[optB88-vdW on rev-vdW-DF2 geometries] clean rutile TiO₂ (110) surface, ordered monolayer of the carboxylic acid C7H6O2 (R-COOH → RCOO* + H*, R = phenyl, H* on a surface anion) (remark: not checked against measurements; sensitive to the slab's thickness; a small difference, which magnifies errors; at one density or more, not every molecule is bonded to the surface; at one density or more, protons moved, so the layer isn't quite the equation's product): reaction energy ΔEr per molecule inserted into the monolayer (from 3.49 to 5.23 molecules/nm², negative if downhill) = -1.5 eV
[r2SCAN+rVV10 on rev-vdW-DF2 geometries] bare Ta(110) substrate, ordered monolayer of the carboxylic acid C5H10O2 (R-COOH → RCOO* + ½ H2, R = butyl) (remark: not checked against measurements; a small difference, which magnifies errors; at one density or more, a carboxylate has bent over, and binds through its carbon too): reaction energy ΔEr per molecule inserted into the monolayer (from 3.72 to 4.35 molecules/nm², negative if downhill) = -3.2 eV, reaction energy ΔEr per molecule inserted into the monolayer (from 4.35 to 5.21 molecules/nm², negative if downhill) = -2.8 eV
[BEEF-vdW on rev-vdW-DF2 geometries] bare Pd(111) substrate, ordered monolayer of the carboxylic acid C5H10O2 (R-COOH → RCOO* + ½ H2, R = butyl) (remark: not checked against measurements; r2SCAN+rVV10's magnetism here may be an artefact; a small difference, which magnifies errors): reaction energy ΔEr per molecule inserted into the monolayer (from 3.81 to 4.36 molecules/nm², negative if downhill) = -0.7 eV, reaction energy ΔEr per molecule inserted into the monolayer (from 4.36 to 5.09 molecules/nm², negative if downhill) = 0.2 eV
[r2SCAN+rVV10 on rev-vdW-DF2 geometries] bare rutile SnO2(110), ordered monolayer of the carboxylic acid C3H6O2 (R-COOH → RCOO* + H*, R = ethyl, H* on a surface anion) (remark: not checked against measurements; sensitive to the slab's thickness; a small difference, which magnifies errors): reaction energy ΔEr per molecule inserted into the monolayer (from 2.33 to 3.11 molecules/nm², negative if downhill) = -2.0 eV
[optB88-vdW on rev-vdW-DF2 geometries] uncoated NiAl(110) substrate, ordered monolayer of the thiol C11H25NS (R-SH → RS* + ½ H2, R = 11-aminoundecyl) (remark: not checked against measurements; a small difference, which magnifies errors): reaction energy ΔEr per molecule inserted into the monolayer (from 3.46 to 4.33 molecules/nm², negative if downhill) = -2.1 eV
[rev-vdW-DF2] hydroxyl-covered m-ZrO₂(-111) bearing 4.5 bridging OH/nm², ordered monolayer of the silanetriol C6H8O3Si (O-H* + R-Si(OH)3 → O-Si(OH)2R* + H2O, R = phenyl) (remark: not checked against measurements; the silanes aren't cross-linked; a small difference, which magnifies errors; at one density or more, includes a rearrangement of the surface; at one density or more, protons moved, so the layer isn't quite the equation's product): reaction energy ΔEr per molecule inserted into the monolayer (from 2.25 to 4.51 molecules/nm², negative if downhill) = -0.9 eV
[r2SCAN+rVV10 on rev-vdW-DF2 geometries] bare Co(0001) substrate, ordered monolayer of the alcohol C18H38O (R-OH → RO* + ½ H2, R = octadecyl) (remark: not checked against measurements; a small difference, which magnifies errors): reaction energy ΔEr per molecule inserted into the monolayer (from 3.81 to 4.76 molecules/nm², negative if downhill) = -2.4 eV, reaction energy ΔEr per molecule inserted into the monolayer (from 4.76 to 5.44 molecules/nm², negative if downhill) = -0.4 eV
[r2SCAN+rVV10 on rev-vdW-DF2 geometries] bare β-Ga2O3(010), ordered monolayer of the alcohol C4H10O (R-OH → RO* + H*, R = butyl, H* on a surface anion) (remark: not checked against measurements; the uncoated surface has a lower, rebuilt form; a small difference, which magnifies errors; at one density or more, includes a rearrangement of the surface): reaction energy ΔEr per molecule inserted into the monolayer (from 1.46 to 2.91 molecules/nm², negative if downhill) = -2.1 eV, reaction energy ΔEr per molecule inserted into the monolayer (from 2.91 to 4.37 molecules/nm², negative if downhill) = -1.8 eV
[rev-vdW-DF2] uncoated RuAl(110) substrate, ordered monolayer of the thiol C12H23F3S (R-SH → RS* + ½ H2, R = 12,12,12-trifluorododecyl) (remark: not checked against measurements; r2SCAN+rVV10's magnetism here may be an artefact; a small difference, which magnifies errors): reaction energy ΔEr per molecule inserted into the monolayer (from 3.19 to 3.99 molecules/nm², negative if downhill) = -3.7 eV
[r2SCAN+rVV10 on rev-vdW-DF2 geometries] bare Rh(111) substrate, ordered monolayer of the phosphonic acid C8H19O3P (R-PO(OH)2 → RPO3H* + ½ H2, R = octyl) (remark: not checked against measurements; a small difference, which magnifies errors): reaction energy ΔEr per molecule inserted into the monolayer (from 3.22 to 4.02 molecules/nm², negative if downhill) = -2.5 eV, reaction energy ΔEr per molecule inserted into the monolayer (from 4.02 to 4.60 molecules/nm², negative if downhill) = -2.0 eV
[BEEF-vdW on rev-vdW-DF2 geometries] bare Au(111) substrate, ordered monolayer of the carboxylic acid C7HF5O2 (R-COOH → RCOO* + ½ H2, R = pentafluorophenyl) (remark: not checked against measurements; without the herringbone reconstruction; a small difference, which magnifies errors): reaction energy ΔEr per molecule inserted into the monolayer (from 2.75 to 3.43 molecules/nm², negative if downhill) = -0.2 eV, reaction energy ΔEr per molecule inserted into the monolayer (from 3.43 to 3.92 molecules/nm², negative if downhill) = -0.5 eV
[rev-vdW-DF2] uncoated MgO(100) substrate, ordered monolayer of the amine C6H7N (R-NH2 → RNH2*, R = phenyl) (remark: not checked against measurements; a small difference, which magnifies errors): reaction energy ΔEr per molecule inserted into the monolayer (from 3.25 to 3.79 molecules/nm², negative if downhill) = -0.8 eV
[r2SCAN+rVV10 on rev-vdW-DF2 geometries] silanol-terminated alpha-quartz SiO₂(0001) (9.7 OH nm⁻², all geminal), ordered monolayer of the silanetriol C11H27NO3Si (O-H* + R-Si(OH)3 → O-Si(OH)2R* + H2O, R = 11-aminoundecyl) (remark: not checked against measurements; the silanes aren't cross-linked; a small difference, which magnifies errors; at one density or more, includes a rearrangement of the surface): reaction energy ΔEr per molecule inserted into the monolayer (from 3.25 to 4.87 molecules/nm², negative if downhill) = -1.7 eV
[rev-vdW-DF2] bare Al(111) substrate, ordered monolayer of the thiol C11H25NS (R-SH → RS* + ½ H2, R = 11-aminoundecyl) (remark: not checked against measurements; a thicker slab binds a little more weakly; a small difference, which magnifies errors): reaction energy ΔEr per molecule inserted into the monolayer (from 3.63 to 4.15 molecules/nm², negative if downhill) = -1.7 eV, reaction energy ΔEr per molecule inserted into the monolayer (from 4.15 to 4.84 molecules/nm², negative if downhill) = -1.9 eV
[r2SCAN+rVV10 on rev-vdW-DF2 geometries] bare Ni(111), ordered monolayer of the thiol C11H24S (R-SH → RS* + ½ H2, R = undecyl) (remark: not checked against measurements; a small difference, which magnifies errors): reaction energy ΔEr per molecule inserted into the monolayer (from 3.85 to 4.81 molecules/nm², negative if downhill) = -2.7 eV, reaction energy ΔEr per molecule inserted into the monolayer (from 4.81 to 5.50 molecules/nm², negative if downhill) = -2.7 eV
[BEEF-vdW on rev-vdW-DF2 geometries] bare α-Al₂O₃(1-102) slab, ordered monolayer of the carboxylic acid C19H38O2 (R-COOH → RCOO* + H*, R = octadecyl, H* on a surface anion) (remark: not checked against measurements; a small difference, which magnifies errors): reaction energy ΔEr per molecule inserted into the monolayer (from 2.74 to 4.11 molecules/nm², negative if downhill) = -3.7 eV
[r2SCAN+rVV10 on rev-vdW-DF2 geometries] bare tetragonal SrTiO3(001), TiO2-ended, ordered monolayer of the carboxylic acid C11H5F17O2 (R-COOH → RCOO* + H*, R = 1H,1H,2H,2H-perfluorodecyl, H* on a surface anion) (remark: not checked against measurements; a small difference, which magnifies errors): reaction energy ΔEr per molecule inserted into the monolayer (from 1.65 to 2.20 molecules/nm², negative if downhill) = -2.0 eV, reaction energy ΔEr per molecule inserted into the monolayer (from 2.20 to 3.30 molecules/nm², negative if downhill) = -3.2 eV
[optB88-vdW on rev-vdW-DF2 geometries] 4H-SiC(0001), with one OH on each top Si atom, ordered monolayer of the aminosilane C10H17NSi (O-H* + R-SiMe2(NMe2) → O-SiMe2R* + HNMe2, R = phenyl) (remark: not checked against measurements; on the hexagonally stacked one of this polytype's two terraces; a small difference, which magnifies errors; at one density or more, the reference surface relaxed to a lower form): reaction energy ΔEr per molecule inserted into the monolayer (from 2.04 to 2.44 molecules/nm², negative if downhill) = 2.3 eV
[r2SCAN+rVV10 on rev-vdW-DF2 geometries] bare Pt(111), ordered monolayer of the phosphonic acid C10H6F17O3P (R-PO(OH)2 → RPO3H* + ½ H2, R = 1H,1H,2H,2H-perfluorodecyl) (remark: not checked against measurements; a small difference, which magnifies errors): reaction energy ΔEr per molecule inserted into the monolayer (from 2.50 to 3.00 molecules/nm², negative if downhill) = -2.4 eV, reaction energy ΔEr per molecule inserted into the monolayer (from 3.00 to 3.75 molecules/nm², negative if downhill) = -1.6 eV
[rev-vdW-DF2] adsorbate-free wurtzite-structure ZnO(10-10), ordered monolayer of the thiol C2H6S (R-SH → RS* + H*, R = ethyl, H* on a surface anion) (remark: not checked against measurements; a small difference, which magnifies errors): reaction energy ΔEr per molecule inserted into the monolayer (from 2.98 to 3.98 molecules/nm², negative if downhill) = -1.8 eV, reaction energy ΔEr per molecule inserted into the monolayer (from 3.98 to 4.47 molecules/nm², negative if downhill) = -1.4 eV
[BEEF-vdW on rev-vdW-DF2 geometries] H-terminated diamond(111), with one H on each top C atom, ordered monolayer of the alkene C8H8 (C-H* + R-CH=CH2 → C-CH2CH2R*, R = phenyl) (remark: not checked against measurements; a small difference, which magnifies errors): reaction energy ΔEr per molecule inserted into the monolayer (from 3.65 to 4.56 molecules/nm², negative if downhill) = -0.3 eV, reaction energy ΔEr per molecule inserted into the monolayer (from 4.56 to 5.21 molecules/nm², negative if downhill) = 4.3 eV
[rev-vdW-DF2] uncoated GaN(10-10) substrate, ordered monolayer of the carboxylic acid C13H10O2 (R-COOH → RCOO* + H*, R = biphenyl-4-yl, H* on a surface anion) (remark: not checked against measurements; a small difference, which magnifies errors): reaction energy ΔEr per molecule inserted into the monolayer (from 2.43 to 3.04 molecules/nm², negative if downhill) = -4.5 eV, reaction energy ΔEr per molecule inserted into the monolayer (from 3.04 to 4.06 molecules/nm², negative if downhill) = -2.9 eV